ωB97M-V//ωB97X-D3(BJ) run on gas-phase protolysis Cu(dmap)2 + HCl → Cu(dmap)Cl + Hdmap, Hdmap: 1-dimethylamino-2-propanol, dmap: 1-dimethylamino-2-propoxide (remark: this method missed its lab check on transition metals' reaction enthalpies) finished: reaction enthalpy at 298 K = -8.6 kJ/mol, Gibbs energy of reaction at 100 °C and 1 bar = -35.3 kJ/mol, Gibbs energy of reaction at 200 °C and 1 bar = -42.4 kJ/mol, Gibbs energy of reaction at 300 °C and 1 bar = -49.4 kJ/mol, Gibbs energy of reaction at 400 °C and 1 bar = -56.2 kJ/mol
transition-state theory on r²SCAN+rVV10 run on O-precovered Ru(0001) (θ = 0.25 ML, hcp hollows, 2×2 structure), reaction HfCl4 → HfCl3* + Cl*, in-plane cell area 1.01 nm², pressure of the gas 10 Pa (remark: this method missed its lab check on sticking probabilities; the product can fall back, so it assumes a further step that takes 1 s) finished: log10 of the net rate per site in s⁻¹, ignoring competing reactions (150 °C) = -1.0, log10 of the net rate per site in s⁻¹, ignoring competing reactions (250 °C) = -0.8, log10 of the net rate per site in s⁻¹, ignoring competing reactions (350 °C) = -0.7, log10 of the net rate per site in s⁻¹, ignoring competing reactions (450 °C) = -0.6
HISS run on F_i in amorphous InGaZnO4 with a low mass density of 5.24 g/cm³, site where it relaxes to a fluoride ion in charge state -1, F coordinated to two Zn atoms at 1.96 and 2.07 Å, EF at the CBM, relative to ½F2 (remark: a learned potential made the glass; not checked against measurements; one site in one model) finished: formation energy (charge -1) = -3.89 eV
r²SCAN+rVV10 run on clean InP(110), reaction Al (adatom) + In (top layer) → Al (top layer) + In (adatom) (incorporation of an adatom), 1.47 nm² cell (remark: not checked against measurements) finished: incorporation energy (negative if favourable) = -1.10 eV
DFT (LDA) run on antipolar orthorhombic (Pbca) ZrO2 with Ca on 3.12% of the cation sites and Mo on 3.12% of the cation sites, stress-free, one quasi-random Zr30CaMoO64 cell (remark: not checked against measurements) finished: energy relative to the polar Pca21 phase = -14.6 meV per formula unit
DFT-r2SCAN run on the L12 Al3Sc(111) / 4 atomic planes of hcp Ru(0001) / L12 Al3Sc(111) junction, listed from the bottom up, matched at 3:13:3 surface cells, strained by up to 1.8%, each crystal's close-packed rows turned from the last one's by 16° then 16°, the two leads aligned (remark: an idealized interface) finished: interlayer spacing (between the Ru and the upper Al3Sc) = 2.19 Å, shortest Ru-Al distance (between the Ru and the upper Al3Sc) = 2.42 Å, shortest Ru-Sc distance (between the Ru and the upper Al3Sc) = 2.46 Å
ωB97M-V without VV10//ωB97X-D3(BJ) run on gaseous Cu(dmap), name: (1-dimethylamino-2-propoxo)copper finished: dipole moment = 5.36 D
r²SCAN+rVV10 run on hydroxyl-terminated α-Al2O3(0001) at a bridging OH coverage of 15.3 nm⁻², Zr atom (in Cl2Zr; bonded to 2 Cl, and to 4 O of the surface) of the adsorbed product of the step O-H* + O-ZrCl3* → (O)2ZrCl2* + HCl (earlier: ZrCl4 binds at O-H and loses Cl as HCl), at a coverage of 0.73/nm² (remark: the product may have lower forms) finished: shortest bond length Zr-Cl = 2.43 Å, longest bond length Zr-Cl = 2.54 Å, shortest bond length Zr-O (to the surface) = 1.90 Å, longest bond length Zr-O (to the surface) = 2.54 Å, height above the adsorbate-free surface's top heavy atom = 1.1 Å
r²SCAN+rVV10//rev-vdW-DF2 run on MoF6* + SiH3* → MoF5* + SiH3F* on tetragonal MoSi2(112) (Si termination) (remark: the same calculation in rev-vdW-DF2 missed its lab check; the saddle is only one stage's, and another may be higher; DFT didn't follow the whole path) finished: activation barrier from the separately adsorbed reactants = 1.85 eV
CCSD(T)//ωB97X-D3(BJ) run on gas-phase dissociative electron attachment e⁻ + TiMeCl → TiCl⁻ + CH3 (remark: not checked against measurements) finished: thermochemical threshold energy at 0 K = 1.55 eV
LAK on r²SCAN geometries run on amorphous ternary oxide containing indium and zinc in a mole ratio of 1 to 5, O atom (bonded to 2 In and 1 Zn; 3.04 Å from the defect) at an O vacancy (charge +2; the missing O was bonded to 3 In and 2 Zn; nearest metals In at 2.5 Å, In at 2.5 Å, Zn at 2.5 Å, In at 2.6 Å and Zn at 2.7 Å) (remark: such values missed their lab check; a learned potential made the glass) finished: quadrupole coupling C_Q of ¹⁷O = 4.77 MHz
r²SCAN+rVV10 run on hydroxylated bixbyite Y2O3(111), with 3.1 bridging OH per nm², surface O atom (bonded to H and 3 Y; level with the surface's top heavy atom; one of 3 alike) finished: bond length O-H = 0.96 Å, shortest bond length O-Y = 2.41 Å, longest bond length O-Y = 2.80 Å
r²SCAN+rVV10 run on polar orthorhombic (Pca21) ZrO2 with La on 6.25% of the cation sites and W on 3.12% of the cation sites, relaxed lattice parameters and positions (zero stress), one Zr29La2WO64 SQS, no configurational averaging finished: volume per cation site = 34.61 Å³, mean polar displacement of the anions from their fluorite sites = 0.278 Å
DFT-r2SCAN run on zinc-blende GaAs (space group F-43m), Si on Ga's site, charge +1, Td symmetry, local vibrational mode: the only one, 3-fold degenerate finished: share of the mode's kinetic energy (on the defect's Si) = 0.81, share of the mode's kinetic energy (on an As 2.40 Å from the defect's Si, the highest in share of 4 such) = 0.04, share of the mode's kinetic energy (on an As 2.40 Å from the defect's Si, the 2nd highest in share of 4 such) = 0.04, share of the mode's kinetic energy (on an As 2.40 Å from the defect's Si, the 3rd highest in share of 4 such) = 0.04, share of the mode's kinetic energy (on an As 2.40 Å from the defect's Si, the 4th highest in share of 4 such) = 0.04
ωB97M-V//ωB97X-D3(BJ) run on reactant complex of the gas-phase reaction Si(CH3)3(NHSi(CH3)3) + Si(NH2)4 → Si(CH3)3(NHSi(NH2)3) + Si(CH3)3(NH2), singlet; second reactant: a molecular model of an amino group; surface modeled: silicon nitride (remark: not checked against measurements) finished: enthalpy at 298 K relative to the separated reactants = -26.9 kJ/mol
DFT-PBEsol run on Ba2 Ge4 Pd5 (space group Cmce, #64), r2SCAN-optimized geometry with lattice parameters c < a < b finished: product ρλ of resistivity and mean free path (constant mean free path, along a) = 28.0 ×10⁻¹⁶ Ω m², product ρλ of resistivity and mean free path (constant mean free path, along b) = 48.6 ×10⁻¹⁶ Ω m², product ρλ of resistivity and mean free path (constant mean free path, along c) = 20.5 ×10⁻¹⁶ Ω m², product ρλ of resistivity and mean free path (constant mean free path, from the conductivity's mean over directions) = 28.6 ×10⁻¹⁶ Ω m²
ωB97M-V//ωB97X-D3(BJ) run on gas-phase reaction RhF6 + N2H4 → Rh(NH2NH)F5 + HF (remark: this method missed its lab check on activation energies) finished: activation enthalpy at 298 K (from separated reactants, quartet path) = -196.3 kJ/mol
PBE0-D3(BJ) run on gas-phase reaction TiCp2Cl2 + H2 → TiCpHCl2 + CpH (remark: not checked against measurements) finished: reaction enthalpy at 298 K = 109.4 kJ/mol, reaction entropy at 298 K and 1 bar = 77 J/(mol K)
DFT (LDA) run on O-deficient orthorhombic Pca2_1 Hf0.75Zr0.25O2 with uncompensated vacancies on 3.12% of the O sites, zero stress, single Hf24Zr8O62 SQS, single domain, axis 1 ∥ long axis, axis 3 ∥ P (fluorite reference) (remark: not checked against measurements) finished: piezoelectric constant e33 = -1.90 C/m², piezoelectric constant e31 = -1.16 C/m², piezoelectric constant e32 = -1.43 C/m², piezoelectric constant e15 = -0.15 C/m², piezoelectric constant e24 = 0.71 C/m²
r²SCAN+rVV10 run on monoclinic (P21/c) Hf0.5Zr0.5O2 with Ta on 6.25% of cation sites and N on 3.12% of anion sites, relaxed lattice parameters and positions (zero stress), one Hf15Zr15Ta2O62N2 SQS, no configurational averaging finished: mean Bader charge of Ta = 2.95 e, mean Bader charge of Hf = 2.72 e, mean Bader charge of Zr = 2.67 e, mean Bader charge of O = -1.35 e, mean Bader charge of N = -1.67 e
DFT-r2SCAN run on wurtzite AlN doped with 4.17% La on the cation sites, fully relaxed, one Al46La2N48 SQS, uniform switching through the layered hexagonal (P6_3/mmc) structure (remark: the same calculation in r2SCAN+rVV10 missed its lab check; real films switch at far lower fields) finished: intrinsic coercive field from the path's steepest slope (forward) = 33.3 MV/cm, intrinsic coercive field from the path's steepest slope (backward) = 33.3 MV/cm
PBEsol ΔSCF on r²SCAN+rVV10 geometries run on clean Cu(111), O atom (in O2; bonded to O, and to Cu of the surface) of reacted O3 (split into O2 (on Cu) and O (on Cu)), at a coverage of 1.14/nm² (remark: other products may be lower) finished: core-level O 1s binding energy (from the Fermi level, calibrated to one measured line) = 530.15 eV
PW6B95-D3(BJ)//ωB97X-D3(BJ) (ωB97X-V for some structures) run on the gas-phase protolysis Ni(acac)2 + N2H4 → Ni(NH2NH)(acac) + Hacac, Hacac: acetylacetone (enol), acac: acetylacetonate (remark: the same calculation in ωB97M-V missed its lab check on transition metals' reaction enthalpies; a ground state's spin is unsure) finished: reaction enthalpy at 298 K = 70.2 kJ/mol
ωB97M-V//ωB97X-D3(BJ) run on gas-phase ion-pair formation e⁻ + SH(OiPr) → S(OiPr)⁺ + H⁻ + e⁻ (remark: not checked against measurements) finished: thermochemical threshold energy at 0 K = 10.89 eV
DFT-PBEsol run on tetragonal (P42/nmc) phase of ZrO2 doped with Mg on 6.25% of cation sites, with 3.12% of the O sites vacant for charge compensation, Zr30Mg2O62 SQS supercell, one configuration, matched to the polar phase's (111) plane at -2% biaxial strain, own lowest-energy orientation (remark: the same calculation in r2SCAN+rVV10 missed its lab check) finished: mean static permittivity (at fixed strain) = 37.2, static permittivity normal to the film (at fixed strain, with its fourfold axis at about 55° to the film's normal) = 39.8, lowest principal static permittivity (at fixed strain) = 21.6, middle principal static permittivity (at fixed strain) = 41.7, highest principal static permittivity (at fixed strain) = 48.2
PBEsol ΔSCF on r²SCAN+rVV10 geometries run on bare, unpassivated (101) surface of the anatase polymorph of TiO2, Cl atom (in Cl3MoO; bonded to Mo, and to Ti of the surface) of reacted MoOCl4 (split into Cl3MoO (on O and Ti) and Cl (on Ti)), at a coverage of 0.86/nm² (remark: not checked against measurements; other products may be lower) finished: core-level Cl 2p3/2 binding-energy shift (relative to Cl bonded to Mo in gaseous MoOCl4) = -1.85 eV
B3LYP-D4/C-PCM run on the second transition state in the aqueous cleavage of the Si-N bond of Si(NH2)3-N(SiH3)2 (a cluster model of silicon nitride) by H3PO4, 3 further explicit waters, etchant at 1 mol/L, associative path; at this point: 2 H transfers finished: Si-N distance (bond to the leaving group) = 1.761 Å, magnitude of the imaginary frequency = 615 cm-1
PBE0-D3(BJ)/SMD//B3LYP-D4 with 12 explicit outer waters run on the aqueous equilibrium [Pb(NH3)3(H2O)2]²⁺ + NH3 ⇌ [Pb(NH3)4(H2O)]²⁺ + H2O (remark: the same calculation in ωB97M-V/SMD missed its lab check; the method's mean absolute error on like measurements is 2.2 log units) finished: log10 of the binding constant at 25 °C = -0.2
DFT (LDA) run on anatase-type TiO2 with Ge occupying 1 of the Ti sites in 8 formula units, sp. gr. P-42m, zero applied stress, in the ideal anatase basis with b ≥ a (remark: the same calculation in PBEsol on the r2SCAN+rVV10 structure missed its lab check) finished: optical permittivity along a = 6.46, optical permittivity along b = 6.46, optical permittivity along c = 6.06
B2GP-PLYP-D3(BJ)//ωB97X-D3(BJ) run on splitting of a free BClBr2 molecule into neutral BClBr and Br fragments (remark: not checked against measurements) finished: bond dissociation energy at 0 K = 4.20 eV
r²SCAN-D4//ωB97X-D3(BJ) run on dissociation of an isolated GaH3(OH2) molecule into GaH2(OH2) and H⁻ upon capture of a free electron (remark: not checked against measurements) finished: thermochemical threshold energy at 0 K = 2.72 eV
RPBE on r²SCAN+rVV10 geometries run on one Au atom on free-standing monolayer h-BN with a single B vacancy, at 2% biaxial tension (remark: the same calculation in r2SCAN+rVV10 missed its lab check) finished: binding energy (at its deepest site, against the free atom, positive if bound) = 2.94 eV, energy relative to the free atom (at the transition state for passing through) = -2.21 eV, energy relative to an adatom on the pristine sheet (at its deepest site) = -3.10 eV, energy relative to an adatom on the pristine sheet (at the transition state for passing through) = -2.38 eV